{"formula": "TiSiO₄", "sg": "Cmmm, orthorhombic", "xc": "vdW-DF2", "calculated band gap [eV]": 1.08}
{"formula": "chalcopyrite MgGeP₂", "case": "+1% biaxial strain in the (100) plane", "xc": "LDA", "energy relative to the unstrained cell [meV/atom]": 1.249, "mean in-plane stress, positive in tension [GPa]": 0.947}
{"formula": "MgTa₃", "sg": "P4/mmm, tetragonal", "xc": "GAM", "elastic constant C13 [GPa]": 101.1, "elastic constant C33 [GPa]": 178.3, "elastic constant C44 [GPa]": 108.0, "Poisson's ratio (Hill average)": 0.258, "longitudinal speed of sound in a polycrystal [km/s]": 4.436, "transverse speed of sound in a polycrystal [km/s]": 2.533}
{"formula": "NiHfTi", "sg": "Fmmm, orthorhombic", "case": "on the lattice of TiTaNi", "xc": "r2SCAN", "electron-phonon coupling constant λ": 0.477, "electrons' mean free path at 300 K [nm]": 2.625}